| Formula | Case | Method | Remark | Mean length of the bonds involved in the stretch [angstrom] |
|---|---|---|---|---|
| α-cristobalite SiO2(101) with 4.9 single silanols per nm² | band of the O-C stretch of CH2 bonded to C and O (the highest in wavenumber of 3 such; one mode per cell) at the reacting site after the step O-H* + Hf(OEt)4 → O-Hf(OEt)3* + EtOH, 1.6 nm² cell | GGA-PBEsol | the product may have lower forms | 1.404 |